Relaxed structures from a DFT study of these cases:
- Au on Si's site with added H near the interface of Si4O5N2 on Si(001)
- Au on Si's site near the interface of Si4O5N2 on Si(001)

They can include metastable forms and reference structures, such as a clean host or a free molecule. Learned potentials proposed many of the starting structures, and made any amorphous part.

A periodic cell (AuH7N22O54Si153, charge +1, net moment 1 μB), relaxed in r2SCAN:
237
Lattice="11.5491 0 0 0 11.5491 0 -0.5436 -0.5228 28.8671" pbc="T T T"
O 10.912 7.289 0.166
O 0.398 11.343 0.295
O 3.308 11.32 0.323
Si 10.303 11.414 0.488
Si 9.296 3.841 0.561
O 5.152 6.018 0.586
Si 4.573 7.528 0.645
Si 4.95 11.248 0.619
Si 2.197 3.554 0.651
Si 5.199 3.277 0.819
Si 9.466 7.443 0.999
Si 2.272 7.58 1.002
Si 1.848 11.344 1.111
Si 9.56 1.783 1.798
O 5.549 8.062 1.839
Si 9.551 9.575 1.949
Si 5.473 5.229 2.028
Si 1.792 5.521 2.014
Si 5.489 1.451 2.129
Si 1.838 1.819 2.224
Si 9.376 5.51 2.221
Si 5.534 9.655 2.279
Si 1.819 9.413 2.366
Si 7.587 1.711 3.249
Si 11.352 1.849 3.395
Si 7.389 5.597 3.406
Si 11.402 5.551 3.413
Si 7.618 9.644 3.376
Si 3.648 5.552 3.494
Si 11.338 9.446 3.498
Si 3.698 1.715 3.619
Si 3.687 9.558 3.728
Si 7.496 3.64 4.716
Si 7.498 7.602 4.689
Si 7.583 -0.075 4.803
Si 11.377 3.692 4.84
Si 11.355 7.489 4.795
Si 11.363 11.438 4.765
Si 3.697 3.677 4.901
Si 3.697 7.504 4.86
Si 3.64 11.438 5.04
Si 9.415 3.689 6.138
Si 9.407 7.519 6.117
Si 1.741 3.671 6.216
Si 5.646 3.661 6.195
Si 1.733 7.521 6.168
Si 5.641 7.544 6.166
Si 1.663 11.425 6.236
Si 5.66 11.417 6.204
Si 9.478 11.432 6.174
Si 9.451 1.783 7.545
Si 5.651 5.613 7.53
Si 9.421 5.614 7.516
Si 1.708 9.463 7.513
Si 5.62 9.47 7.529
Si 9.446 9.465 7.485
Si 1.718 1.772 7.592
Si 5.626 1.758 7.573
Si 1.741 5.614 7.557
Si 3.65 9.482 8.842
Si 3.677 1.753 8.892
Si 7.536 1.752 8.922
Si 11.355 1.781 8.933
Si 3.698 5.608 8.884
Si 7.541 5.604 8.922
Si 11.352 5.618 8.906
Si 7.543 9.473 8.886
Si 11.357 9.474 8.883
Si 3.658 -0.172 10.239
Si 3.682 3.665 10.247
Si 3.665 7.572 10.207
Si 7.558 7.556 10.241
Si 7.532 -0.176 10.288
Si 11.351 -0.164 10.273
Si -0.182 3.689 10.28
Si 7.52 3.665 10.265
Si -0.176 7.578 10.251
Si 5.598 7.596 11.545
Si 5.56 -0.174 11.621
Si 1.753 -0.15 11.63
Si 9.433 3.64 11.608
Si 1.765 3.661 11.616
Si 5.594 3.654 11.618
Si 1.765 7.54 11.62
Si 9.47 7.595 11.625
Si 9.45 -0.16 11.675
Si 9.486 5.605 12.841
Si 5.546 5.662 12.837
Si 5.559 1.722 13.011
Si 1.71 1.755 13.035
Si 9.428 1.758 13.048
Si 1.757 5.581 12.958
Si 1.812 9.474 12.966
Si 5.607 9.46 12.982
Si 9.451 9.491 13.065
Si 7.519 5.759 14.041
Si -0.209 5.441 14.251
Si 3.702 5.638 14.295
Si -0.206 1.715 14.435
Si 7.468 1.712 14.384
Si 3.641 1.802 14.395
Si -0.097 9.422 14.415
Au 3.766 9.467 14.515
Si 7.505 9.609 14.526
Si 7.34 3.846 15.294
Si -0.102 7.361 15.537
Si 7.539 7.531 15.589
Si -0.192 -0.224 15.814
Si -0.267 3.619 15.839
Si 3.605 3.784 15.754
Si 3.772 7.372 15.901
Si 3.624 0.121 16.032
H 3.122 10.113 16.038
Si 7.589 -0.019 16.064
Si 9.07 3.859 16.771
Si 5.628 4.411 16.809
Si 9.5 7.089 16.786
Si 5.817 6.764 16.971
Si 1.697 6.879 16.958
Si 1.609 0.386 17.144
Si 1.701 4.36 17.095
H 1.351 1.852 17.159
Si 5.572 -0.011 17.378
N 9.296 5.433 17.419
Si 9.672 -0.034 17.499
O 8.314 2.769 17.817
O 1.381 7.864 18.238
O 5.347 10.124 18.234
O 6.043 3.95 18.361
N 9.77 7.64 18.423
N 5.67 1.355 18.491
O 6.303 6.956 18.521
O 9.46 10.236 18.47
O 10.256 1.117 18.551
O 1.988 3.715 18.583
Si 6.917 2.611 18.657
Si 9.703 6.01 18.961
Si 1.833 -0.018 19.435
Si 9.378 8.939 19.437
O 11.139 5.453 19.467
N 3.553 -0.089 19.645
O 3.409 8.68 19.588
Si 4.418 9.951 19.587
Si 1.8 8.392 19.708
Si 4.541 1.334 19.843
Si 7.14 7.059 19.913
N 1.035 1.516 20.032
N 7.79 8.668 20.028
Si 10.856 1.335 20.072
Si 1.924 3.059 20.078
N 8.487 5.922 20.136
N 1.177 10.008 20.076
O 7.407 2.341 20.162
N 3.487 2.541 20.608
O 1.343 7.123 20.691
O 7.554 -0.291 20.823
Si 0.439 5.719 20.836
O 10.365 9.028 20.773
O 5.41 9.715 20.837
O 10.586 -0.002 20.929
O 10.12 2.515 20.907
H 6.134 6.83 20.948
O 1.33 4.323 21.001
Si 7.016 9.752 21.092
Si -0.117 10.2 21.205
Si 7.047 1.19 21.278
N 5.366 1.165 21.39
Si 9.01 5.649 21.749
N 10.742 5.876 22.04
H 2.897 0.54 22.117
Si 3.878 1.628 22.117
O 8.61 4.165 22.247
Si 9.244 2.683 22.289
O 7.998 1.652 22.498
O 8.093 6.709 22.558
O 7.323 9.281 22.622
O 0.531 10.379 22.687
Si 7.228 7.824 23.332
O 5.64 7.438 23.369
O 10.19 2.461 23.568
O 3.94 2.066 23.683
Si 10.958 6.167 23.73
H 1.233 4.71 23.751
O 10.8 7.752 24.076
Si 1.006 10.897 24.18
H 7.073 4.379 24.338
N 0.86 5.465 24.313
O 3.224 8.099 24.338
O 2.516 -0.065 24.381
O 9.642 5.539 24.462
O 0.057 0.565 24.64
Si 4.703 7.518 24.689
Si 3.576 1.041 24.939
Si 10.489 1.679 24.948
N 7.835 7.75 24.931
N 0.876 9.49 25.138
N 7.105 4.953 25.169
Si 8.38 6.085 25.325
Si 10.903 8.761 25.349
O 4.914 0.273 25.429
O 4.595 6.031 25.37
O 9.788 9.924 25.425
Si 2.196 8.507 25.548
O 9.204 0.933 25.596
N 5.377 8.622 25.824
O 11.001 2.797 25.983
Si 1.349 5.553 25.968
Si 7.058 8.834 26.043
N 7.272 10.556 26.024
O 3.022 1.944 26.16
Si 5.727 5.147 26.164
O 1.809 7.081 26.219
Si 8.899 11.025 26.234
O 2.475 4.471 26.398
Si 5.936 -0.078 26.656
O 10.873 7.921 26.726
O 2.958 9.384 26.66
N 5.093 3.674 26.792
N 8.866 6.153 26.949
Si 3.4 3.29 27.019
N 0.006 5.262 27.014
Si 4.454 9.105 27.173
O 6.497 1.301 27.302
Si -0.393 3.623 27.352
O 6.287 6.037 27.415
Si 10.456 6.514 27.427
O 7.451 8.384 27.561
O 9.229 11.018 27.827
Si 6.08 2.755 27.92
Si 7.62 6.795 27.948
N 5.104 10.54 27.883
O 0.723 2.831 28.2
O 4.377 7.893 28.224
O 9.893 3.601 28.328
O 7.431 3.454 28.472
H 1.206 7.304 28.517
N 3.192 2.989 28.735

A periodic cell (AuH7N22O54Si153, charge +1, net moment 1 μB), relaxed in r2SCAN:
237
Lattice="11.5491 0 0 0 11.5491 0 -0.5436 -0.5228 28.8671" pbc="T T T"
O 10.907 7.303 0.175
O 3.296 11.34 0.322
O 0.388 11.363 0.3
Si 10.293 11.429 0.492
Si 9.29 3.853 0.569
O 5.135 6.032 0.591
Si 4.938 11.26 0.618
Si 2.191 3.565 0.653
Si 4.561 7.544 0.651
Si 5.194 3.288 0.827
Si 9.459 7.459 1.006
Si 2.26 7.603 1.006
Si 1.838 11.364 1.115
Si 9.548 1.799 1.806
O 5.533 8.078 1.848
Si 5.46 5.246 2.033
Si 1.779 5.54 2.011
Si 9.539 9.594 1.953
Si 5.475 1.462 2.135
Si 1.825 1.839 2.232
Si 9.364 5.527 2.227
Si 5.519 9.673 2.283
Si 1.806 9.435 2.373
Si 7.571 1.732 3.253
Si 11.337 1.874 3.404
Si 7.374 5.622 3.408
Si 11.39 5.576 3.415
Si 7.603 9.669 3.38
Si 3.633 5.573 3.496
Si 11.324 9.475 3.504
Si 3.685 1.736 3.626
Si 3.674 9.582 3.735
Si 7.476 3.664 4.717
Si 7.48 7.627 4.691
Si 7.565 -0.05 4.809
Si 11.344 -0.082 4.776
Si 11.36 3.724 4.847
Si 11.338 7.516 4.798
Si 3.68 3.701 4.905
Si 3.68 7.527 4.863
Si 3.623 -0.086 5.049
Si 9.389 3.724 6.139
Si 9.388 7.551 6.119
Si 1.646 -0.092 6.247
Si 5.642 -0.103 6.213
Si 9.456 -0.082 6.184
Si 1.725 3.7 6.221
Si 5.628 3.689 6.2
Si 1.716 7.55 6.172
Si 5.624 7.572 6.17
Si 5.629 5.643 7.536
Si 9.388 5.65 7.521
Si 1.685 9.492 7.518
Si 5.598 9.497 7.535
Si 9.421 9.498 7.491
Si 1.7 1.806 7.601
Si 5.608 1.79 7.581
Si 9.432 1.827 7.55
Si 1.721 5.646 7.561
Si 3.627 9.517 8.847
Si 3.659 1.79 8.901
Si 7.521 1.805 8.928
Si 11.335 1.814 8.94
Si 3.678 5.645 8.892
Si 11.322 5.632 8.896
Si 7.508 5.657 8.94
Si 7.516 9.512 8.896
Si 11.331 9.502 8.884
Si 3.635 -0.137 10.242
Si 3.629 7.612 10.218
Si 11.317 7.588 10.226
Si 7.528 -0.125 10.283
Si 11.336 -0.133 10.273
Si 3.665 3.706 10.258
Si 7.502 3.72 10.277
Si 11.353 3.72 10.294
Si 7.504 7.615 10.276
Si 1.731 -0.135 11.632
Si 5.556 -0.063 11.598
Si 1.755 3.678 11.637
Si 9.418 3.659 11.62
Si 5.576 3.75 11.63
Si 1.695 7.531 11.584
Si 9.435 7.604 11.628
Si 5.529 7.702 11.602
Si 9.44 -0.149 11.677
Si 9.453 5.619 12.861
Si 5.51 5.757 12.875
Si 1.742 9.458 12.913
Si 1.728 1.765 13.05
Si 5.562 1.821 13.004
Si 9.43 1.764 13.049
Si 1.719 5.61 12.97
Si 5.622 9.644 13.01
Si 9.435 9.49 13.064
Si 7.49 5.79 14.07
Si -0.239 5.419 14.268
Si 3.653 5.759 14.325
Si -0.198 1.683 14.432
Si 7.473 1.73 14.378
Si 3.669 1.89 14.412
Si -0.124 9.389 14.405
Au 3.657 9.604 14.408
Si 7.512 9.64 14.539
Si 7.312 3.856 15.298
Si -0.136 7.335 15.553
Si 7.487 7.558 15.621
Si -0.159 -0.263 15.804
Si 3.818 0.046 15.828
Si 11.246 3.566 15.84
Si 3.57 3.868 15.754
Si 7.636 -0.003 16.064
H 3.47 8.813 16.131
Si 3.664 7.274 16.18
Si 9.046 3.849 16.771
Si 5.614 4.406 16.821
Si 9.462 7.079 16.799
Si 1.777 0.135 17.029
H 1.724 1.638 17.014
Si 5.801 6.741 17.032
Si 1.632 4.295 17.105
Si 1.563 6.749 17.063
Si 5.614 -0.033 17.352
N 9.285 5.418 17.429
Si 9.705 -0.062 17.485
O 8.298 2.75 17.807
O 5.352 10.098 18.196
O 1.284 7.796 18.302
O 6.022 3.92 18.368
N 9.764 7.62 18.431
O 10.258 1.102 18.53
N 5.676 1.319 18.489
O 9.472 10.216 18.466
O 1.979 3.628 18.564
O 6.316 6.912 18.569
Si 6.907 2.586 18.655
Si 9.71 5.992 18.971
Si 1.855 -0.085 19.389
Si 9.389 8.923 19.442
O 11.149 5.44 19.476
O 3.401 8.644 19.53
Si 4.426 9.911 19.549
N 3.569 -0.128 19.634
Si 1.796 8.346 19.731
Si 4.549 1.291 19.839
Si 7.162 7.035 19.947
Si 10.867 1.298 20.046
N 1.049 1.444 19.971
N 7.805 8.648 20.036
Si 1.925 2.996 20.062
N 1.191 9.969 20.087
O 7.411 2.319 20.157
N 8.505 5.9 20.155
N 3.488 2.495 20.602
O 1.379 7.072 20.734
O 7.551 -0.318 20.814
Si 0.453 5.676 20.849
O 10.381 9.003 20.776
O 5.411 9.669 20.804
O 10.585 -0.033 20.908
O 10.152 2.484 20.895
O 1.325 4.261 20.985
H 6.161 6.818 20.99
Si 7.013 9.727 21.085
Si -0.107 10.182 21.207
Si 7.057 1.167 21.272
N 5.376 1.138 21.389
Si 9.025 5.623 21.766
H 2.914 0.499 22.119
Si 3.884 1.596 22.114
N 10.757 5.845 22.054
O 8.628 4.132 22.246
Si 9.269 2.653 22.276
O 8.024 1.62 22.483
O 8.107 6.685 22.575
O 7.311 9.26 22.618
O 0.529 10.386 22.692
Si 7.229 7.805 23.335
O 5.642 7.417 23.378
O 10.212 2.441 23.559
O 3.938 2.054 23.674
Si 10.965 6.155 23.742
H 1.228 4.688 23.779
O 10.803 7.741 24.081
Si 1.008 10.895 24.187
N 0.867 5.458 24.328
O 3.225 8.092 24.342
O 2.519 -0.071 24.387
H 7.076 4.37 24.354
O 9.646 5.529 24.474
O 0.066 0.561 24.665
Si 4.704 7.511 24.695
Si 3.577 1.04 24.94
N 7.837 7.746 24.935
Si 10.493 1.676 24.953
N 0.876 9.484 25.137
N 7.106 4.952 25.179
Si 8.383 6.082 25.333
O 4.918 0.278 25.432
O 4.594 6.028 25.383
Si 10.902 8.757 25.351
O 9.787 9.921 25.428
O 9.203 0.931 25.591
Si 2.197 8.505 25.551
N 5.377 8.622 25.825
O 10.986 2.804 25.986
Si 1.351 5.555 25.983
Si 7.058 8.835 26.042
N 7.271 10.557 26.025
O 3.022 1.948 26.157
Si 5.727 5.147 26.174
O 1.81 7.084 26.229
Si 8.898 11.025 26.234
O 2.476 4.474 26.409
Si 5.936 -0.075 26.661
O 10.873 7.922 26.73
O 2.959 9.389 26.659
N 5.093 3.673 26.799
Si 3.4 3.29 27.024
N 0.005 5.266 27.026
N 8.866 6.155 26.959
Si 4.453 9.109 27.174
O 6.497 1.302 27.312
Si -0.399 3.627 27.358
O 6.286 6.039 27.424
Si 10.455 6.519 27.438
O 7.45 8.388 27.561
O 9.224 11.028 27.828
Si 6.079 2.757 27.929
N 5.099 10.546 27.885
Si 7.618 6.801 27.954
O 0.722 2.832 28.199
O 4.375 7.899 28.226
O 9.894 3.608 28.342
O 7.429 3.461 28.474
H 1.194 7.334 28.522
N 3.187 2.993 28.74

A periodic cell (AuH7N22O54Si153, charge +2), relaxed in r2SCAN:
237
Lattice="11.5491 0 0 0 11.5491 0 -0.5436 -0.5228 28.8671" pbc="T T T"
O 10.902 7.284 0.165
O 0.384 11.332 0.303
O 3.295 11.313 0.331
Si 10.288 11.413 0.477
Si 2.185 3.547 0.645
Si 9.284 3.839 0.556
O 5.146 6.01 0.589
Si 4.565 7.52 0.643
Si 4.939 11.244 0.612
Si 5.189 3.271 0.813
Si 9.453 7.435 0.99
Si 2.261 7.57 0.997
Si 1.834 11.337 1.112
Si 9.545 1.779 1.795
O 5.533 8.055 1.844
Si 9.53 9.567 1.942
Si 5.463 5.221 2.029
Si 1.776 5.511 2.016
Si 5.476 1.445 2.127
Si 1.82 1.815 2.228
Si 9.36 5.504 2.22
Si 5.519 9.646 2.283
Si 1.802 9.397 2.368
Si 7.572 1.701 3.244
Si 11.332 1.844 3.393
Si 11.383 5.543 3.41
Si 7.376 5.589 3.408
Si 7.602 9.638 3.377
Si 3.632 5.54 3.492
Si 11.316 9.444 3.49
Si 3.683 1.706 3.615
Si 3.666 9.548 3.729
Si 7.479 3.625 4.712
Si 7.483 7.593 4.687
Si 7.567 -0.082 4.802
Si 11.357 3.685 4.844
Si 11.342 7.481 4.79
Si 11.345 11.429 4.766
Si 3.682 3.665 4.901
Si 3.684 7.489 4.858
Si 3.627 11.428 5.039
Si 9.39 3.677 6.138
Si 9.391 7.514 6.112
Si 1.724 3.664 6.213
Si 5.63 3.65 6.192
Si 1.717 7.516 6.165
Si 5.627 7.537 6.165
Si 1.645 11.42 6.234
Si 5.644 11.409 6.203
Si 9.456 11.425 6.175
Si 5.635 5.601 7.525
Si 9.399 5.602 7.507
Si 1.695 9.455 7.51
Si 5.606 9.461 7.525
Si 9.434 9.457 7.484
Si 5.612 1.747 7.573
Si 1.705 1.763 7.591
Si 9.444 1.77 7.552
Si 1.728 5.604 7.551
Si 3.636 9.475 8.838
Si 3.661 1.748 8.891
Si 7.52 1.759 8.92
Si 11.348 1.761 8.943
Si 3.684 5.601 8.881
Si 7.517 5.613 8.923
Si 11.326 5.589 8.885
Si 7.523 9.473 8.887
Si 11.34 9.462 8.88
Si 3.65 -0.184 10.238
Si 3.674 3.657 10.246
Si 11.327 7.539 10.213
Si 3.64 7.565 10.202
Si 7.544 -0.172 10.28
Si -0.183 3.669 10.283
Si 7.52 3.672 10.26
Si 7.522 7.566 10.253
Si -0.184 11.359 10.292
Si 5.56 -0.12 11.599
Si 1.764 3.612 11.625
Si 9.43 3.636 11.61
Si 5.592 3.693 11.608
Si 1.701 7.461 11.562
Si 5.546 7.647 11.574
Si 9.441 7.587 11.616
Si 1.768 -0.204 11.657
Si 9.448 -0.158 11.677
Si 9.473 5.601 12.842
Si 5.534 5.695 12.839
Si 1.732 5.54 12.947
Si 1.768 9.334 12.944
Si 5.595 1.766 12.996
Si 9.435 9.481 13.05
Si 5.629 9.554 12.984
Si 1.751 1.704 13.06
Si 9.454 1.758 13.056
Si 7.508 5.788 14.043
Si -0.225 5.412 14.256
Si 3.673 5.65 14.278
Si -0.177 1.683 14.45
Si 7.487 1.748 14.391
Si 3.704 1.809 14.404
Si -0.139 9.382 14.386
Au 3.598 9.477 14.466
Si 7.507 9.655 14.516
Si 7.332 3.884 15.304
Si -0.147 7.34 15.529
Si 7.509 7.572 15.576
Si -0.147 -0.274 15.801
Si -0.281 3.589 15.847
Si 3.607 3.8 15.754
H 4.593 10.188 15.751
Si 3.664 7.37 15.905
Si 3.842 0.068 15.995
Si 7.64 0.023 16.071
Si 9.059 3.874 16.786
Si 5.614 4.464 16.825
Si 9.462 7.104 16.783
H 1.789 1.615 16.995
Si 5.775 6.843 16.965
Si 1.624 6.862 16.974
Si 1.761 0.11 17.07
Si 1.686 4.337 17.085
Si 5.663 0.063 17.442
N 9.289 5.45 17.415
Si 9.718 -0.036 17.483
O 8.315 2.806 17.851
O 1.364 7.861 18.249
O 5.412 10.178 18.261
O 6.05 4.011 18.369
N 9.757 7.661 18.409
O 10.284 1.132 18.515
N 5.706 1.414 18.549
O 6.301 7.01 18.503
O 9.464 10.255 18.467
O 2.001 3.679 18.555
Si 6.928 2.678 18.708
Si 9.705 6.033 18.956
Si 1.869 -0.042 19.421
Si 9.382 8.957 19.435
O 11.147 5.483 19.451
O 3.43 8.701 19.539
N 3.586 -0.068 19.649
Si 4.448 9.971 19.587
Si 1.825 8.391 19.709
Si 4.559 1.358 19.877
Si 7.142 7.088 19.905
Si 10.879 1.33 20.042
N 1.061 1.491 19.969
N 7.797 8.694 20.031
Si 1.933 3.047 20.061
N 8.486 5.942 20.125
N 1.206 10.002 20.088
O 7.411 2.407 20.214
N 3.49 2.555 20.624
O 1.379 7.114 20.689
O 7.545 -0.263 20.824
Si 0.449 5.723 20.826
O 10.383 9.029 20.758
O 10.603 -0.007 20.895
O 10.154 2.508 20.888
H 6.129 6.848 20.931
O 5.415 9.719 20.852
O 1.321 4.311 20.967
Si 7.023 9.774 21.101
Si -0.102 10.2 21.201
Si 7.057 1.22 21.303
N 5.375 1.192 21.425
Si 9.016 5.659 21.739
N 10.751 5.887 22.028
H 2.9 0.553 22.124
Si 3.877 1.645 22.141
O 8.639 4.166 22.226
Si 9.278 2.687 22.275
O 8.036 1.654 22.508
O 8.092 6.713 22.548
O 7.335 9.292 22.626
O 0.526 10.389 22.688
Si 7.231 7.83 23.328
O 5.641 7.448 23.362
O 10.228 2.467 23.552
O 3.927 2.079 23.706
Si 10.96 6.168 23.724
H 1.211 4.686 23.762
O 10.801 7.75 24.074
Si 1.005 10.896 24.184
H 7.07 4.373 24.331
N 0.857 5.46 24.309
O 3.222 8.098 24.336
O 2.516 -0.07 24.382
O 9.639 5.538 24.448
O 0.061 0.564 24.653
Si 4.702 7.516 24.681
Si 10.489 1.68 24.94
N 7.834 7.747 24.928
Si 3.568 1.037 24.95
N 0.873 9.487 25.137
N 7.102 4.947 25.162
Si 8.377 6.08 25.315
Si 10.9 8.76 25.347
O 4.909 0.271 25.434
O 4.593 6.027 25.358
O 9.784 9.922 25.421
Si 2.192 8.503 25.545
O 9.196 0.933 25.572
N 5.375 8.616 25.824
O 10.983 2.798 25.983
Si 1.343 5.55 25.965
Si 7.057 8.83 26.04
N 7.268 10.552 26.023
O 3.01 1.931 26.176
Si 5.721 5.142 26.153
O 1.803 7.078 26.217
Si 8.895 11.028 26.22
O 2.468 4.467 26.397
Si 5.932 -0.083 26.657
O 10.866 7.92 26.726
O 2.954 9.377 26.662
N 5.085 3.669 26.788
N 8.861 6.146 26.943
Si 3.392 3.286 27.016
N 0.001 5.26 27.015
Si 4.45 9.096 27.17
O 6.492 1.294 27.308
Si -0.403 3.623 27.35
O 6.278 6.03 27.409
Si 10.449 6.512 27.423
O 7.448 8.378 27.559
O 9.227 11.031 27.816
Si 6.072 2.751 27.912
Si 7.612 6.787 27.937
N 5.097 10.533 27.885
O 0.712 2.824 28.198
O 4.373 7.888 28.227
O 9.889 3.603 28.336
O 7.42 3.452 28.47
H 1.191 7.297 28.514
N 3.181 2.987 28.738

A periodic cell (AuH7N22O54Si153, charge +2), relaxed in r2SCAN:
237
Lattice="11.5491 0 0 0 11.5491 0 -0.5436 -0.5228 28.8671" pbc="T T T"
O 10.91 7.284 0.166
O 0.397 11.336 0.305
O 3.31 11.316 0.336
Si 10.302 11.41 0.486
Si 2.196 3.548 0.648
Si 9.294 3.838 0.556
O 5.159 6.012 0.592
Si 4.577 7.522 0.646
Si 4.953 11.247 0.617
Si 5.198 3.273 0.813
Si 9.463 7.436 0.995
Si 2.275 7.57 1
Si 1.848 11.338 1.115
Si 9.56 1.78 1.799
O 5.55 8.057 1.844
Si 9.549 9.566 1.95
Si 5.476 5.221 2.031
Si 1.793 5.512 2.019
Si 5.493 1.45 2.131
Si 1.838 1.816 2.229
Si 9.378 5.503 2.222
Si 5.537 9.648 2.284
Si 1.82 9.399 2.368
Si 7.591 1.703 3.25
Si 11.352 1.842 3.394
Si 11.402 5.541 3.413
Si 7.394 5.587 3.411
Si 7.62 9.637 3.38
Si 3.649 5.541 3.495
Si 11.337 9.441 3.495
Si 3.7 1.707 3.618
Si 3.686 9.549 3.729
Si 7.502 3.628 4.723
Si 7.502 7.593 4.692
Si 7.587 -0.083 4.805
Si 11.38 3.682 4.846
Si 11.361 7.48 4.794
Si 11.367 11.429 4.765
Si 3.701 3.666 4.905
Si 3.702 7.492 4.861
Si 3.645 11.429 5.04
Si 9.422 3.675 6.146
Si 9.413 7.511 6.116
Si 1.745 3.662 6.218
Si 5.649 3.65 6.198
Si 1.738 7.514 6.168
Si 5.646 7.535 6.167
Si 1.666 11.417 6.235
Si 5.664 11.408 6.205
Si 9.481 11.423 6.174
Si 5.654 5.602 7.53
Si 9.428 5.604 7.515
Si 1.717 9.455 7.512
Si 5.627 9.461 7.529
Si 9.456 9.457 7.486
Si 5.631 1.745 7.576
Si 1.726 1.758 7.596
Si 9.462 1.763 7.556
Si 1.748 5.605 7.557
Si 3.658 9.473 8.842
Si 3.682 1.741 8.896
Si 7.54 1.743 8.924
Si 11.369 1.763 8.944
Si 3.703 5.6 8.886
Si 7.546 5.596 8.917
Si 11.358 5.605 8.902
Si 7.551 9.466 8.885
Si 11.368 9.465 8.885
Si 3.686 3.653 10.247
Si 7.566 7.548 10.234
Si -0.174 7.564 10.243
Si 3.672 7.565 10.207
Si 3.672 11.359 10.247
Si 7.547 -0.186 10.29
Si -0.179 3.675 10.278
Si 7.525 3.658 10.26
Si -0.174 11.361 10.296
Si 5.609 7.601 11.54
Si 5.574 -0.173 11.626
Si 1.765 3.636 11.612
Si 9.435 3.637 11.606
Si 5.599 3.651 11.612
Si 1.765 7.511 11.612
Si 9.476 7.594 11.621
Si 1.789 -0.181 11.666
Si 9.46 -0.158 11.681
Si 9.488 5.604 12.834
Si 5.554 5.662 12.822
Si 1.744 5.555 12.947
Si 1.715 1.739 13.045
Si 5.567 1.724 13.012
Si 1.796 9.405 12.999
Si 5.648 9.457 12.989
Si 9.431 1.765 13.053
Si 9.461 9.489 13.059
Si 7.521 5.773 14.03
Si -0.214 5.433 14.252
Si 3.696 5.621 14.26
Si -0.206 1.709 14.441
Si 7.465 1.727 14.395
Si 3.649 1.795 14.396
Si -0.106 9.417 14.426
Au 3.801 9.493 14.512
Si 7.531 9.632 14.523
Si 7.337 3.872 15.291
Si -0.124 7.355 15.534
Si 7.548 7.55 15.57
Si -0.185 -0.224 15.82
Si -0.279 3.617 15.84
Si 3.598 3.787 15.752
Si 3.729 7.341 15.866
Si 3.644 0.115 16.048
H 3.103 10.122 16.018
Si 7.598 -0.003 16.071
Si 9.059 3.869 16.778
Si 5.61 4.439 16.806
Si 9.488 7.093 16.792
Si 5.82 6.816 16.951
Si 1.671 6.892 16.958
Si 1.619 0.386 17.147
H 1.378 1.858 17.14
Si 1.692 4.357 17.093
Si 5.586 -0.001 17.394
N 9.289 5.44 17.422
Si 9.677 -0.024 17.505
O 8.3 2.78 17.817
O 1.381 7.884 18.23
O 5.354 10.135 18.244
O 6.034 3.973 18.347
N 9.76 7.65 18.421
O 10.256 1.131 18.548
N 5.663 1.375 18.492
O 6.304 6.985 18.499
O 9.455 10.245 18.469
O 1.988 3.725 18.579
Si 6.905 2.631 18.662
Si 9.697 6.02 18.965
Si 1.831 -0.009 19.442
Si 9.372 8.95 19.44
O 11.137 5.466 19.461
N 3.552 -0.078 19.644
O 3.408 8.69 19.58
Si 4.418 9.962 19.595
Si 1.799 8.405 19.708
Si 4.536 1.346 19.849
Si 7.134 7.075 19.908
N 1.033 1.527 20.027
N 7.784 8.682 20.028
Si 10.853 1.346 20.074
Si 1.921 3.07 20.08
N 8.477 5.932 20.132
N 1.175 10.017 20.076
O 7.393 2.363 20.167
N 3.483 2.553 20.609
O 1.34 7.132 20.682
O 7.546 -0.276 20.819
Si 0.434 5.73 20.834
O 10.364 9.036 20.77
O 5.405 9.724 20.845
O 10.584 0.005 20.925
O 10.115 2.524 20.905
H 6.114 6.838 20.927
O 1.325 4.334 20.994
Si 7.012 9.766 21.098
Si -0.12 10.207 21.207
Si 7.041 1.205 21.281
N 5.36 1.175 21.392
Si 9.003 5.66 21.749
N 10.736 5.887 22.035
H 2.887 0.555 22.116
Si 3.873 1.639 22.123
O 8.605 4.174 22.244
Si 9.241 2.694 22.291
O 7.995 1.663 22.498
O 8.084 6.723 22.548
O 7.323 9.294 22.625
O 0.528 10.382 22.687
Si 7.224 7.835 23.334
O 5.637 7.45 23.367
O 10.188 2.468 23.567
O 3.939 2.07 23.689
Si 10.956 6.171 23.728
H 1.208 4.692 23.759
O 10.801 7.755 24.078
Si 1.004 10.899 24.181
H 7.067 4.384 24.332
N 0.856 5.465 24.309
O 3.222 8.105 24.34
O 2.515 -0.064 24.378
O 9.635 5.543 24.453
O 0.055 0.568 24.636
Si 4.7 7.522 24.687
Si 3.573 1.04 24.941
Si 10.486 1.682 24.946
N 7.833 7.753 24.931
N 0.874 9.494 25.14
N 7.102 4.955 25.166
Si 8.376 6.087 25.321
O 4.911 0.272 25.432
O 4.592 6.034 25.367
Si 10.902 8.764 25.351
O 9.786 9.926 25.425
Si 2.193 8.51 25.549
O 9.202 0.936 25.596
N 5.376 8.622 25.827
O 11.001 2.798 25.981
Si 1.346 5.554 25.965
Si 7.057 8.835 26.045
N 7.272 10.556 26.027
O 3.018 1.941 26.163
Si 5.723 5.149 26.159
O 1.803 7.082 26.216
Si 8.898 11.027 26.232
O 2.471 4.472 26.398
Si 5.935 -0.078 26.656
O 10.87 7.923 26.729
O 2.954 9.381 26.668
N 5.09 3.674 26.79
N 8.864 6.152 26.947
Si 3.397 3.29 27.014
N 0.004 5.262 27.014
Si 4.451 9.102 27.174
O 6.497 1.3 27.304
Si -0.395 3.624 27.349
O 6.282 6.035 27.414
Si 10.453 6.514 27.425
O 7.45 8.382 27.564
O 9.231 11.02 27.827
Si 6.079 2.756 27.913
Si 7.616 6.792 27.944
N 5.103 10.539 27.886
O 0.718 2.83 28.203
O 4.378 7.894 28.231
O 9.891 3.598 28.326
O 7.425 3.454 28.477
H 1.204 7.294 28.516
N 3.189 2.987 28.735
